1. O out-diffusion at Si-terminated Mo3Si(110), O overlayer of areal density 10.3 nm⁻² (7 atoms per cell), most weakly held atom rising from its optimal site 2.15 to 4.3 Å beneath the surface to its optimal site no more than 2.15 Å beneath it, remainder left adsorbed: BEEF-vdW on rescaled rev-vdW-DF2 geometries (remark: not checked against measurements; not the effective barrier, as the route passes a lower minimum that would trap the atom) energy of the saddle point relative to the starting site, without zero-point energy 0.30 eV